| Crystal | Space group | System | Method | Remark | Result |
|---|---|---|---|---|---|
| amorphous SiO2 with 4.1 OH per nm² | - | C atom (in a molecule with no bond to the surface; bonded to 2 H, C and Ru) of intact adsorbed RuCpEt(CO)2, coverage 0.69 per nm² | HSE06 ΔSCF on r2SCAN+rVV10 geometries | its lab check passed, but had no case like this; one small patch, and a learned potential made the glass; the surface is metastable, as it has a lower form | carbon 1s ionisation energy referred to the adsorbate-free surface's vacuum level after calibration against a single measured line 288.82 eV |
| amorphous In-Zn-O with In:Zn = 1:3 | - | In atom (neighbours O at 2.12, 2.13, 2.21, 2.24 and 2.25 Å; nearest metal Zn at 2.90 Å; 4.15 Å from the defect) at an O vacancy (charge +1; the missing O was bonded to 1 In and 3 Zn; nearest metals Zn at 1.8 Å, Zn at 2.0 Å, Zn at 2.4 Å, In at 2.6 Å and Zn at 3.1 Å) | LAK on r2SCAN geometries | not checked against measurements; a learned potential made the glass; it may ionize in a larger cell; the isotropic part lacks core polarization; this form is never the stable one in HSE06 | isotropic part of the ¹¹⁵In hyperfine tensor 64.8 MHz; smallest-magnitude principal value of the ¹¹⁵In hyperfine tensor 63.7 MHz; second-strongest principal hyperfine coupling to the indium-115 nucleus 63.8 MHz; largest-magnitude eigenvalue of the In-115 hyperfine matrix 66.9 MHz |
| iridium | No. 225 | Mo diffusion by exchange with a vacancy, substituting for Ir, as a complex with a vacant Ir site | PBEsol on r2SCAN geometries | not checked against measurements; a lower, disordered structure isn't counted | Em (3D) 2.94 eV; highest saddle-point energy for solute jumps, relative to the most stable solute–vacancy pair 2.94 eV; binding energy of the solute–vacancy pair (positive values mean binding) -0.14 eV |
| monoclinic HfO2 | P21/c | Cd on Hf's site, in its lowest form at each charge | DFT-HSE06 | not checked against measurements | lowest eigenvalue of the elastic dipole tensor in charge state 0 (positive for lattice expansion) 3.9 eV; P2 (q = 0), elastic dipole tensor eigenvalue with P1 ≤ P2 ≤ P3 (positive for expansion) 11.9 eV; largest eigenvalue of the defect force-dipole tensor at charge 0 (positive when the defect expands the lattice) 15.2 eV |
| Cu(111) (clean surface) | - | surface Cu atom (bonded to 9 Cu, and to Si of the adsorbate; level with the adsorbate-free surface's top heavy atom; Cu-Cu 2.49 to 2.60 Å, Cu-adsorbate Si 2.27 Å) beside reacted SiH3Cl (split into ClH2Si (on Cu) and H (on Cu)), surface coverage 1.14 nm⁻² | PBEsol ΔSCF on r2SCAN+rVV10 geometries | its lab check passed, but had no case like this; other products may be lower | Fermi-referenced Cu 2p3/2 XPS binding energy calibrated to a single measured peak 933.12 eV; ΔBE(Cu 2p3/2) vs. the substrate peak 0.31 eV |
| diamond cubic elemental silicon | No. 227 | complex formed by a F interstitial and a C interstitial, charge -1, Cs symmetry, local vibrational mode: the 3rd highest of 3 found about its light atoms, mainly a stretch of Si-F | PBEsol at r2SCAN's lattice | further local modes may be missing | ω_harm (64-site cell, 1 k-point) 656 1/cm |
| InGaZnO₄ with an amorphous structure | - | O atom (bonded to 1 In, 1 Ga and 1 Zn; 3.77 Å from the defect) at interstitial H (charge -1; as H on metal; nearest metals Zn at 1.8 Å, In at 2.0 Å, Ga at 2.8 Å, Ga at 3.1 Å and In at 3.2 Å) | DFT-r2SCAN | such values missed their lab check; a learned potential made the glass; usually not the lowest form at this charge; the sign means little, as η is near 1 | nuclear quadrupole coupling constant C_Q of ¹⁷O -3.45 MHz; asymmetry parameter of the nuclear quadrupole interaction 0.95 |
| H atom transfer from adsorbed (CH₃)₃CN to the Si-terminated Mo₅Si₃(110) surface, leaving CH₃C(CH₂)(CH₃)N* | - | - | harmonic transition-state theory on rev-vdW-DF2 | this method missed its lab check on barriers; the barrier may be too low, as DFT didn't follow the whole path | log10 of the forward rate constant in s⁻¹ at 200 °C -3.8; log10 of the forward rate constant in s⁻¹ at 300 °C -1.0; log10 of the forward rate constant in s⁻¹ at 400 °C 0.9; log10 kb (s⁻¹ per site, unit coverages) at 300 °C -0.9 |